Simulation summary

- Ni3Ga2Ge in P63/mmc: r²SCAN calculated density 7.77 g cm⁻³, decomposition energy ΔEd (compound minus competing phases) -11 meV/atom, cohesive energy 4.29 eV per atom, electronic DOS g(EF) 0.50 per eV per atom